Calculated properties

Hf4SiGe3S4 (I-42m)
functional: LDA
energy of mixing ΔE_mix (reference states: HfSiS and HfGeS, both in space group P4/nmm): 2.964 meV/atom